Computed values

Formula, Space group, Functional, Shortest bond length from Ca to its first coordination sphere [angstrom], Longest Ca bond length in the first coordination shell [angstrom]
CaCH₂O₃Cl, C2/m, r²SCAN, 2.432, 2.497
Ca₅CdO₆, Cm, GGA-PBEsol, 2.259, 2.398